Simulation summary

## IrAl2 in P4/mmm, no. 123
PET-OMat-S (machine-learned potential) results
formation enthalpy: -0.67 eV atom⁻¹